First-principles data

Compound & Symmetry & System & Method & Result \\
\hline
Hf₂NiPtSn₂ & R3m, No. 160 & - & GGA-PBEsol & lowest optical phonon at the zone centre (negative if imaginary) 90.42 cm⁻¹ \\
ordered Ta₀.₅Nb₀.₅N & Pmma, No. 51 & lead-on-niobium substitution (Pb_Nb), 1 in 8 & PET-OMAD-S (machine-learned potential) & substitution energy 6.04 eV \\
Ga2Al2P3Cl3 & - & (100) film, about 10 Å thick (on the ordered crystal's own axes), with Sb for the outermost P & LAK & electron affinity 3.47 eV \\
C₂MoTa & P6̄m2, No. 187 & - & GGA-PBEsol & lattice constant a 2.954 Å; lattice constant c 5.679 Å \\